PrNiB2 in Amm2, orthorhombic, lattice fixed to that of PrNiC2 by LDA+U+SOC -> calculated VBM–CBM gap 0.00 eV
Sc4GaAl3N8 in R3m, rhombohedral, lattice fixed to that of Sc4InAl3N8 by HSE06 -> calculated VBM–CBM gap 1.32 eV
ZrTaAu8 in Cmmm, orthorhombic by vdW-DF-cx -> calculated VBM–CBM gap 0.00 eV
Au3PSe4 in Pmn21, orthorhombic by HSEsol -> calculated VBM–CBM gap 0.93 eV
LuCoBN in P4/nmm, tetragonal by HSE06 -> calculated VBM–CBM gap 0.00 eV
SrNi in P63/mmc, hexagonal by HSE06 -> calculated VBM–CBM gap 0.00 eV
AgMnInS3 in P1, triclinic, (001)-plane biaxial strain: -1% by Hartree-Fock -> calculated VBM–CBM gap 8.06 eV
RbTlPdF3Br in Pm, -1% biaxial strain in the (001) plane by mBEEF -> calculated VBM–CBM gap 1.91 eV